DFT results

Measurements on ZnSe (F-43m) find a surface energy of 0.6 J/m² ((110) face, fracture energy, fracture experiments). Calculations on the (11-20) face of ZnSe (space group R3m) (6.0 Å film) with LDA (remark: doubtful: it includes the strain energy of another functional's geometry) yield a surface energy γ of 0.6 J/m².
With r2SCAN, we obtain for a neutral vacancy on the O sublattice (site 3 of 4) in CdZn<sub>6</sub>O<sub>7</sub> (space group Imm2) (28-atom cell) a calculated widest gap in the density of states around E<sub>F</sub> of 1.173 eV and a calculated energy gap between occupied and unoccupied states of 1.173 eV.
Calculations on the (0 0 1) face of BaIn<sub>4</sub>Ge<sub>2</sub> (space group P4<sub>2</sub>/mnm) (11.2 Å film) with SOGGA (remark: doubtful: it includes the strain energy of another functional's geometry) yield a surface energy γ of 0.6 J/m².
With LDA (VWN), we obtain for the (1 1 0) face of Sn<sub>3</sub>AsTe<sub>2</sub> (space group I4/mmm) (12.1 Å film) a calculated band gap E<sub>g</sub> of 0.0 eV.